DFT results

## hydroxylated monoclinic HfO2(-111), with 2.3 terminal OH and 2.3 bridging OH per nm², band of the bend of OH bonded to two Hf (the highest in wavenumber of 4 such; 2 modes per cell) at the reacting site after the step (O)2HfCl2* + H2O → (O)2HfCl(OH)* + HCl (earlier: HfCl4 binds at O-H and loses Cl as HCl, then the grafted group loses Cl as HCl to another O-H), 1.3 nm² cell
rev-vdW-DF2 results
remark: not checked against measurements; the product may have lower forms
out-of-plane IR intensity per cell: 1.3 km/mol

## (101)-oriented alpha-cristobalite SiO₂ with 4.9 Q3 Si-OH surface sites per nm², band of the bend of OH bonded to Si (mixed with the Si-O stretch of OH bonded to Si; one mode per cell) at the reacting site after the step O-H* + Hf(MeCp)2Me(OMe) → O-Hf(MeCp)2Me* + MeOH, slab model with a cell area of 1.6 nm²
rev-vdW-DF2 results
remark: such values missed their lab check in r2SCAN+rVV10; the product may have lower forms
vibrational frequency in the harmonic approximation: 874 cm-1